r²SCAN gives SnV (P213, no. 198) (remark: doubtful) an electrical resistivity at 300 K of 60.3 μΩ cm.

rVV10 predicts that V4S5Te3 (P3m1) (remark: without LO-TO splitting) has a highest-frequency Γ mode without LO–TO splitting of 340 1/cm.

r²SCAN gives PtCaP (P63/mmc, no. 194) an electrical resistivity at 300 K of 27.3 μΩ cm.

PET-MAD-S 1.6 (machine-learned potential) gives Sr3AsClBr2 (P4/mmm) a C44 of 13.23 GPa, a ν_VRH of 0.237, a longitudinal sound velocity v_l (polycrystalline) of 3.976 km s⁻¹, a transverse wave speed c_T in a polycrystalline solid of 2.334 km s⁻¹ and an elastic Debye temperature θ_D of 237.8 K.

r²SCAN predicts that PdNi5Ti2 (C222, no. 21) has a ΔH_f of -0.41 eV per atom.

r²SCAN predicts that AgAuSc (I4mm, no. 107) (ε = +2% along [110], all other strain components zero) has a minimum optical phonon frequency ω_min at the Γ point (imaginary modes negative) of 95.89 1/cm.

GGA-PBEsol gives Ag2BeGeTe4 (I-42m, no. 121) a density of states within about 0.2 eV of the Fermi energy of 0.279 states/eV per atom.

r²SCAN gives Ta2NbV3C3 (P3m1) an electrical resistivity at 300 K of 25.2 μΩ cm.

GGA-PBEsol gives AuBa2P (Fm-3m, no. 225) (remark: doubtful) an orientationally averaged electronic relative permittivity ε_r,∞ of 19.98 and a long-wavelength refractive index n_∞ averaged over polarisation directions of 4.469.

r2SCAN+D4 predicts that Al2Te3Se2 (Cm) has an atomic volume of 29.3 Å³/atom.

HSE06 gives AuNbTiSc (P4mm, no. 99) an atomic volume of 18.4 Å³/atom.

GGA-PBEsol gives Al2NbHf3 (P-3m1, no. 164) an atomic volume of 18.6 Å³/atom.

r²SCAN gives CuScSi (P-62m, no. 189) a mass density of 4.902 g/cm^3, an average nearest-neighbor distance ⟨d_NN⟩ of 2.561 Å, a unit-cell edge length a of 6.383 Å, a lattice parameter c of 3.934 Å and an avg. NN distance at the Cu site (4 neighbors) of 2.486 Å. As measured, CuScSi (P-62m) has a density of 4.85 g/cm³ (Fe2P type, X-ray density, X-ray powder diffraction) and a = 6.426, c = 3.922 Å (Fe2P type, X-ray powder diffraction).

r²SCAN gives BeMg3O4 (Cm, no. 8) a CBM effective mass of 0.40 m_e.

r²SCAN predicts that AgZr3 (Pm-3n, no. 223) (at the lattice parameters of Zr3Zn) has a density of states within about 0.2 eV of the Fermi energy of 1.206 states/eV per atom.

HISS+SOC gives Li2KCsCl4 (Cmmm, no. 65) an atomic volume of 29.6 Å³/atom.

HSE12 gives stannite HgCu2SiTe4 a calculated band gap of 1.17 eV.

GGA-PBEsol gives InGa2Sb2 (P-3m1, no. 164) an electrical resistivity at 300 K of 34.7 μΩ cm.

GGA-PBEsol predicts that Ag2BaS2 (P-3m1, no. 164) has a ΔH_f of -0.92 eV per atom.

GGA-PBEsol gives AlB6N4P3 (R3m, no. 160) (ε_biax = -1.5% in the (0001) plane) a minimum optical phonon frequency ω_min at the Γ point (imaginary modes negative) of 91.75 1/cm.

GGA-PBEsol gives NiCrBaAs2 (I-4m2, no. 119) a transverse wave speed c_T in a polycrystalline solid of 2.514 km s⁻¹ and an elastic Debye temperature θ_D of 307.3 K.

r²SCAN predicts that Ge2MgS2Te (P3m1) has a calculated direct gap E_g,dir of 1.135 eV.

AM05 gives Sn3Au2Sc3 (P-62m, no. 189) (at the lattice parameters of Sc3Ir2Sn3) a density of states within about 0.2 eV of the Fermi energy of 0.518 states/eV per atom.

HSE06 predicts that InSnRbBr4Cl2 (C2, no. 5) (ε_biax = -1.6% in the (001) plane) has a calculated band gap of 3.05 eV.